First-principles data

crystal  case  method  remark  result
a-HfO₂ (6.7 OH/nm²)  reaction SiMe3(NHSiMe3) → SiMe3* + NHSiMe3* (with one of the surface's OH pulled off it and onto the Si, so that the unit has no bond to the surface; SiMe3(NHSiMe3) = hexamethyldisilazane), cell footprint 1.19 nm²  optB88-vdW//r2SCAN+rVV10  r2SCAN+rVV10 missed its lab check on barriers; one patch of a glass that a learned potential made  Ea from the adsorbed state 1.27 eV; saddle-point energy relative to the isolated reactants 0.06 eV
TiN(111) with θ(O) = 1 at the next N sites and θ(H) = 1/3 on top of the O  reaction Ru(C6H6)(chd) → Ru(C6H6)* + chd (Ru(C6H6)(chd) = (benzene)(1,3-cyclohexadiene)ruthenium), 0.93 nm² supercell, gas pressure 10 Pa  transition-state theory on rev-vdW-DF2//r2SCAN+rVV10  this method missed its lab check on sticking probabilities; a structure isn't fully relaxed; crowded by its periodic images; its electronic state is in doubt; with estimated vibrations  log10(net TOF / s⁻¹) at 150 °C, without competing reactions -24.1; log10(net TOF / s⁻¹) at 250 °C, without competing reactions -19.6; log10(net TOF / s⁻¹) at 350 °C, without competing reactions -16.5; log10(net TOF / s⁻¹) at 450 °C, without competing reactions -14.2